{"compound": "the reaction AlI* + H* → Al* + HI* on Al-terminated Ni2Al3(10-11)", "method": "r²SCAN+rVV10//rev-vdW-DF2", "remark": "this method puts whole depositions too far uphill", "energy of reaction with all species adsorbed separately [eV]": 1.94}
{"compound": "bare TiN(100)", "system": "one impact of a neutral 25 eV Xe atom, incident along the normal, on a line that passes 1.08 Å from N at the top and 1.12 Å from Ti 0.2 Å below the top, slab at 0 K, depths below the host's highest atom, negative above it", "method": "r²SCAN molecular dynamics", "remark": "one trajectory, not a mean", "net potential-energy increase ΔEp after 292.7 fs [eV]": 4.78}
{"compound": "monoclinic HfO2", "space_group": "P21/c", "system": "W on Hf's site next to interstitial H, charge 0, spin 1/2, about C1 symmetry, nucleus: Hf with 7 O at 2.04 to 2.26 Å, 3.34 Å from the atom with the most spin", "method": "r²SCAN on HSE06 geometries", "remark": "hardly checked against measurements for such a metal; the isotropic part lacks core polarization", "isotropic hyperfine coupling constant of ¹⁷⁷Hf [MHz]": 8.96, "dipolar ¹⁷⁷Hf hyperfine coupling constant T (A∥ = a_iso + 2T) [MHz]": -0.26}
{"compound": "a-InGaZnO₄ terminated by OH at an areal density of 6.9 nm⁻²", "system": "band of the symmetric Si-Cl stretch of Cl bonded to Si (mixed with the Si-Si stretch of Si bonded to three Cl and Si; the highest in wavenumber of 3 such; one mode per cell) at the reacting site before the step O-Si(SiCl3)Cl2* + H2O → O-Si(SiCl3)Cl(OH)* + HCl (earlier: Si2Cl6 binds at O-H and loses Cl as HCl; SiCl3 = trichlorosilyl), 1.2 nm² per periodic cell", "method": "rev-vdW-DF2", "remark": "such values missed their lab check in r2SCAN+rVV10; one small patch, and a learned potential made the glass", "harmonic normal-mode frequency [1/cm]": 586}
{"compound": "N₂H₄ on Cp-precovered Ir(111) (1.9 Cp/nm²)", "system": "slab cell with a surface area of 1.61 nm²", "method": "RPBE//rev-vdW-DF2", "remark": "the same calculation in rev-vdW-DF2 missed its lab check on clean surfaces; the layer has a lower arrangement that the search missed; the clean surface's cell may differ in width", "change in E_ads with respect to the pristine surface (positive = less strongly bound) [eV]": 0.24}
{"compound": "HCHO* dissociation to CH₂* and O* on the Mo(110) surface with 2.3 preadsorbed EtCp ligands per nm²", "system": "slab cell with a surface area of 1.75 nm²", "method": "harmonic transition-state theory on rev-vdW-DF2", "remark": "this method missed its lab check on clean surfaces' barriers", "log10 kf(200 °C) in s⁻¹": 8.5, "log10 kf(300 °C) in s⁻¹": 9.3, "log10 kf(400 °C) in s⁻¹": 9.9, "common logarithm of the rate constant of the back reaction in s⁻¹ per site, at 300 °C and unit coverages": -4.8}
{"compound": "a-GaZnO (Ga:Zn = 5:1)", "system": "Zn atom (bonded to 5 O; 3.86 Å from the defect) at an O vacancy holding one H (charge +1; as H on metal; the missing O was bonded to 3 Ga; nearest metals Ga at 1.7 Å, Ga at 2.7 Å, Ga at 2.8 Å, Ga at 3.1 Å and Ga at 3.4 Å)", "method": "DFT-r2SCAN", "remark": "not checked against measurements; a learned potential made the glass; without the cell's charged background, about 0.2 eV higher per unit of positive charge; with the core hole its sign may differ", "initial-state chemical shift of the Zn 1s binding energy from its mean in the defect-free film [eV]": -0.31, "Zn 1s binding energy shift without final-state effects, relative to the same atom in the absence of the defect [eV]": -0.18}
{"compound": "reaction 5 Ti(CH3)2Cp2(g) + 13 SiCl4(g) + 36 H2(g) → Ti5Si3(s) + 10 cyclo[CH(SiH3)CHCHCHCH](g) + 5 C2H4(g) + 52 HCl(g)", "method": "RPBE//rev-vdW-DF2", "remark": "this method missed its lab check, putting depositions too far uphill", "electronic contribution to the reaction energy [eV]": 41.94, "free energy change of the reaction at 200 °C, 1 bar of each gas [eV]": 28.53, "free energy change of the reaction at 300 °C, 1 bar of each gas [eV]": 25.83, "free energy change of the reaction at 400 °C, 1 bar of each gas [eV]": 23.18}
{"compound": "V₂N (divanadium nitride)", "space_group": "P3̄1m", "system": "Cᵢ diffusion, migration through the N site with C kicking out its occupant, in the [001] direction of maximum diffusivity", "method": "PBEsol + harmonic transition-state theory on rescaled r²SCAN geometries and vibrations", "remark": "not checked against measurements; the lowest interstitial has a host atom off its site, which may take a high barrier to reach; in the undisturbed crystal it would dissolve less, bind to vacancies more strongly and perhaps move faster; one saddle of the network is mostly a move of host atoms, with an assumed prefactor", "log10 of the diffusion coefficient in m²/s at 100 °C": -43.9, "log10 of the diffusion coefficient in m²/s at 400 °C": -27.2, "log10 of the diffusion coefficient in m²/s at 800 °C": -19.5, "diffusion Ea (local Arrhenius slope, 400 °C) [eV]": 2.76, "log10 D0 (D0 in m²/s, T = 400 °C)": -6.6}
{"compound": "near-interface O vacancy in a-SiO₂/β-Ga₂O₃(2̄01)", "system": "at a depth of 5.8 Å in amorphous SiO₂ from interface 2, 2-fold coordinated by Si", "method": "DFT-r2SCAN", "remark": "one site in one model; shallow levels aren't counted", "stable charge with the Fermi level at the VBM of β-Ga₂O₃ [e]": 2, "stable charge state at EF = CBM of β-Ga₂O₃ [e]": 0.00}
{"compound": "clean (101̄0)-oriented AlN surface", "system": "C atom (in C2H6N; bonded to 3 H and N; C-N 1.42 Å) of reacted HfCp(NMe2)3 (split into C9H17HfN2 (on Al and N) and C2H6N (on Al)), coverage = 0.59/nm2", "method": "PBEsol ΔSCF on r²SCAN+rVV10 geometries", "remark": "its lab check passed, but had no case like this; other products may be lower", "binding energy Eb of the carbon 1s level with respect to the vacuum level of the surface without adsorbates (calibrated to one measured line) [eV]": 290.42}
{"compound": "Sn(OH)₃–OSn(OH)₃ + H2O (aqueous Sn–O cleavage, SnO₂ cluster model)", "system": "model with 3 extra explicit waters, bond hydrolysis in pure water", "method": "ωB97M-V/SMD//B3LYP-D4", "remark": "this method missed its lab check; the change with temperature is unreliable; the metal has fewer neighbors than in many solids, so may react far more easily than its film; the metal may hold too few waters; ωB97M-V's barriers on metals are below measured ones; forms with a further bridge, which can be much lower, were left out", "ΔG‡ at 80 °C (maximum rise in G from the reactants or any prior minimum) [kJ mol⁻¹]": 48.3, "lg(k/s⁻¹) per bond from Eyring theory in pure H2O at 80 °C": 5.7, "ΔG‡ at 160 °C (maximum rise in G from the reactants or any prior minimum) [kJ mol⁻¹]": 50.0, "lg(k/s⁻¹) per bond from Eyring theory in pure H2O at 160 °C": 6.9}
{"compound": "cleavage of the Si–O bond by aqueous HF₂⁻ in the Si(OSiH₃)(OH)₂-OSiH₃ cluster model of SiO₂", "system": "6 additional explicit H₂O, etchant at 1 mol L⁻¹, associative reaction path", "method": "PBE0-D3(BJ)/SMD//B3LYP-D4", "remark": "this method missed its lab check", "ΔGRC relative to isolated reactants (T = 25 °C) [kJ mol⁻¹]": 11.0, "activation free energy from the separated reactants to the first transition state (Si–F bond formation) at 25 °C [kJ mol⁻¹]": 45.9, "free energy of intermediate 1 (adduct) at 25 °C with respect to the separated reactants [kJ mol⁻¹]": 38.9, "Gibbs free energy change from the separated reactants to the second intermediate, an adduct, at 25 °C [kJ mol⁻¹]": 42.2, "G_rel of the 3rd TS (Si-O bond-breaking step, T = 25 °C, zero at isolated reactants) [kJ mol⁻¹]": 43.3, "G(product complex) − G(separated reactants) at 25 °C [kJ mol⁻¹]": 13.9}
{"compound": "ZnO (zinc monoxide)", "system": "Ga–vacancy complex (Ga_Zn–V_O), M_tot = 1 μ_B at q = +2, M_tot = 0 μ_B at q = +1", "method": "HISS + one-dimensional multiphonon theory with HSE06 coupling", "remark": "one charge is never the lowest (negative U); the pair isn't bound at some charges; such values missed their lab check badly, and real capture can be far faster", "direct NMP electron capture cross section, 300 K, charge state +2 [cm²]": 4.6e-14, "σp (direct multiphonon, 300 K, q = +1) [cm²]": 3.5e-19}
{"compound": "In-Ga-Zn oxide (amorphous, 3:1:1 metal atomic ratio)", "system": "O atom (bonded to 4 In; 3.12 Å from the defect) at interstitial H (charge -1; as a hydroxyl; nearest metals Ga at 2.4 Å, In at 2.5 Å, In at 2.6 Å, Ga at 2.9 Å and In at 3.1 Å)", "method": "DFT-r2SCAN", "remark": "not checked against measurements; a learned potential made the glass; it may ionize in a larger cell; metals trap two of the electrons, and in HSE06 such forms are almost never as stable as charge +1; includes a lasting rearrangement of the glass; without the cell's charged background, about 0.2 eV higher per unit of positive charge; with the core hole its sign may differ", "initial-state chemical shift of the O 1s binding energy from its mean in the defect-free film [eV]": 0.41, "O 1s binding energy shift without final-state effects, relative to the same atom in the absence of the defect [eV]": 0.17}
{"compound": "solid C12H36AsClN2Si4 (SMILES C[Si](C)(C)N([As](Cl)N([Si](C)(C)C)[Si](C)(C)C)[Si](C)(C)C)", "system": "orthorhombic molecular crystal in Pbca with 8 formula units in the unit cell", "method": "rev-vdW-DF2", "remark": "this method missed its lab check on differences between like compounds; this functional's sublimation energies depend on the pseudopotentials", "energy of sublimation in the static-lattice approximation [kJ mol⁻¹]": 123.2, "ΔH_sub(298 K) estimated as ΔE_static − 2RT [kJ mol⁻¹]": 118.2, "crystal dissociation energy into unrelaxed monomers [kJ mol⁻¹]": 130.2, "molecular relaxation energy (gas-phase minimum minus isolated molecule at its crystal geometry) [kJ mol⁻¹]": -7.1}
{"compound": "bare rutile TiO2(110)", "system": "ordered monolayer of the phosphonic acid C11H25O4P (R-PO(OH)2 → RPO3H* + H*, R = 11-hydroxyundecyl, H* on a surface anion), 3.49 molecules per nm², 2 per cell", "method": "optB88-vdW on rev-vdW-DF2 geometries", "remark": "not checked against measurements; sensitive to the slab's thickness; protons moved, so the layer isn't quite the equation's product", "grafting energy per molecule from the vapour onto the ungrafted surface (favourable when negative) [eV]": -3.89}
{"compound": "ZnTe (F-43m) with P on 1.56% of the Te sites (2.8×10²⁰ cm⁻³)", "system": "periodic array of neutral dopants, at the undoped r2SCAN+rVV10 lattice, no spin-orbit coupling", "method": "DFT-r2SCAN", "remark": "not checked against measurements", "doping-induced valence band edge shift (aligned at the host cores) [eV]": 0.028, "Bloch character retained by the valence band edge [%]": 98, "VBM weight on P [%]": 1.9, "conduction-band shift ΔEc relative to the undoped crystal, aligned at the host cores [eV]": 0.006, "CBM spectral weight [%]": 99, "atom-projected weight of P at the conduction band edge EC [%]": 0.9}
{"compound": "In-Ga-Zn oxide (amorphous, 2:1:3 metal atomic ratio)", "system": "O atom (bonded to 2 In and 2 Zn; 3.59 Å from the defect) at an O vacancy (charge 0; the missing O was bonded to 3 In and 1 Zn; nearest metals In at 2.2 Å, In at 2.3 Å, Zn at 2.4 Å, Zn at 3.2 Å and Zn at 3.2 Å)", "method": "HSE06 on r²SCAN geometries", "remark": "such values missed their lab check; a learned potential made the glass; it may ionize in a larger cell; includes a lasting rearrangement of the glass; the sign means little, as η is near 1", "C_Q(¹⁷O) [MHz]": 3.42}
{"compound": "cubic boron nitride", "system": "B vacancy, M_tot = 3 μ_B at q = 0, M_tot = 2 μ_B at q = -1", "method": "DFT-HSE06", "remark": "such values missed their lab check", "photoluminescence linewidth at 0 K for recombination of a valence-band hole with the defect in charge state -1 [eV]": 0.55}
{"compound": "reaction SiH4* → SiH3* + H* on Si-terminated C54-TiSi2(111) precovered with 3.9 (Cp) per nm²", "system": "slab cell with a surface area of 1.82 nm²", "method": "harmonic transition-state theory on RPBE//rev-vdW-DF2", "remark": "the layer has a lower arrangement that the search missed; the saddle has no imaginary mode on a rigid slab; the barrier may be too low, as DFT didn't follow the whole path; the reactant is unbound in this method, so this means little", "log10 kf(200 °C) in s⁻¹": -6.5, "log10 kf(300 °C) in s⁻¹": -3.7, "log10 kf(400 °C) in s⁻¹": -1.7}
{"compound": "α-cristobalite SiO2(101) with 4.9 single silanols per nm²", "system": "band of the torsion of OH bonded to Hf (one mode per cell) at the reacting site before the step Hf-O-H* + Ti(OMe)4 → Hf-O-Ti(OMe)3* + MeOH (earlier: HfCl4 binds at O-H and loses Cl as HCl, then H2O replaces the grafted group's Cl with OH, releasing HCl (three times)), 1.6 nm² cell", "method": "rev-vdW-DF2", "remark": "not checked against measurements; less sure, as it couples to atoms that were held", "out-of-plane IR intensity per cell [km/mol]": 18}
{"compound": "CoSi (cobalt monosilicide)", "space_group": "P2₁3", "system": "(100) face, B20 structure, 17.5 Å slab, relaxed in the 1×1 cell, cut between atomic planes 1.28 Å apart, with Co and Si outermost on both sides, for the Co atom 0.89 Å below the outermost atom", "method": "DFT-r2SCAN", "remark": "r2SCAN probably overstates the clean faces' magnetism", "out-of-plane displacement Δz from the bulk site (positive outward) [Å]": -0.03, "in-plane displacement from the bulk position [Å]": 0.07, "QTAIM atomic charge [e]": -0.49, "d_min(Co-Si) [Å]": 2.266, "atomic magnetic moment [Bohr magnetons]": 0.28}
{"compound": "VSi₂ (vanadium disilicide)", "space_group": "P6₂22", "system": "freestanding 2.32-nm-thick (0001)-oriented thin film, 11-layer slab", "method": "PBEsol on rescaled r²SCAN geometries", "Fermi-level DOS per atom [states/(eV atom)]": 0.680}
{"compound": "Ge(100)-(2×1):H with one H per dimer atom", "system": "etch step (*Ge)2GeCl2 → the surface without it + GeCl2(g) (GeCl2 leaving; once the site has reacted with 1 HCl), A_cell = 1.28 nm²", "method": "transition-state theory on r²SCAN+rVV10", "remark": "this method missed its lab check on barriers; the products lie above the transition state; the saddle may be that of another motion", "log (base 10) of the elementary rate constant for barrier crossing, in 1/s, at a temperature of 25 °C": -20.6, "log (base 10) of the elementary rate constant for barrier crossing, in 1/s, at a temperature of 250 °C": -5.4, "log (base 10) of the elementary rate constant for barrier crossing, in 1/s, at a temperature of 600 °C": 2.7}
{"compound": "gas-phase dissociative electron attachment e⁻ + PdCp(allyl) → Pd(allyl) + Cp⁻", "method": "CCSD(T)//ωB97X-D3(BJ)", "remark": "not checked against measurements", "thermochemical threshold Eth(0 K) [eV]": 1.71}
{"compound": "In-Ga-Zn oxide (amorphous, 1:2:1 metal atomic ratio)", "system": "O atom (bonded to 1 In, 2 Ga and 1 Zn; 3.68 Å from the defect) at interstitial H (charge -1; as H on metal; nearest metals Ga at 1.5 Å, Ga at 2.6 Å, Ga at 2.8 Å, Ga at 3.4 Å and Zn at 3.4 Å)", "method": "HSE06 on r²SCAN geometries", "remark": "such values missed their lab check; a learned potential made the glass; usually not the lowest form at this charge; includes a lasting rearrangement of the glass", "C_Q(¹⁷O) [MHz]": 2.09}
{"compound": "β-gallium sesquioxide", "space_group": "C2/m", "system": "Be–vacancy complex (Be_Ga–V_O), with the Ga site 4-coordinated by O (⟨d⟩ = 1.84 Å) and the O site 3-coordinated by Ga (⟨d⟩ = 1.91 Å), net spin moment 1 μ_B at q = 0, 0 μ_B at q = -1, q = -1 metastable", "method": "r²SCAN + one-dimensional multiphonon theory with HSE06 coupling", "remark": "one charge is never the lowest (negative U); from an extrapolated curve; such values missed their lab check badly, and real capture can be far faster", "direct NMP electron capture cross section, 300 K, charge state 0 [cm²]": 1.3e-18}
{"compound": "molybdenum interstitial in amorphous TiB₂", "system": "geometry-optimized from the largest cavities, site average", "method": "PBEsol on r²SCAN geometries", "remark": "the same calculation in r2SCAN missed its lab check; a learned potential made the glass; the glass settled further at some sites; an estimate, as the glass settled further at some sites; single hops understate the barrier to diffusion", "saddle-point solution energy of the lowest-barrier hop vs. bulk Mo [eV]": 1.65}
{"compound": "Ru(0001) with no preadsorbed species", "system": "band of the C-H stretch of CH3 bonded to N (mixed with the antisymmetric C-H stretch of CH3 bonded to N; the 3rd highest in wavenumber of 7 such; one mode per cell) at the reacting site after the step Ta(NMe2)5 → Ta(NMe2)4* + NMe2*, 1.0 nm² per periodic cell", "method": "r²SCAN+rVV10", "remark": "not checked against measurements; the product may have lower forms", "out-of-plane IR intensity per cell [km/mol]": 16}
{"compound": "clean Ge(001)-2×1, strained by −3.0% in its plane", "system": "neutral Se atom on Ge's site, 1.20 nm² cell", "method": "HSE06-D3(BJ)//r²SCAN+rVV10", "remark": "r2SCAN+rVV10 missed its lab check; includes a rearrangement of the surface; its electronic state is in doubt; may include the trapping of the dopant's carrier", "ΔE(9→4) under a dimer row, negative when favorable [eV]": -1.10}
{"compound": "4H-carborundum", "system": "Be–O complex (Be_Si–Oᵢ), ground-state structure at each charge state q", "method": "DFT-r2SCAN", "remark": "its two charges lie on unlike sites or axes; not checked against measurements", "(-1/-2) level relative to the valence band maximum [eV]": 1.49, "dε(-1/-2)/dP, referenced to the VBM [meV/GPa]": -4, "d(EC − ET)/dp, -1/-2 level [meV/GPa]": 6}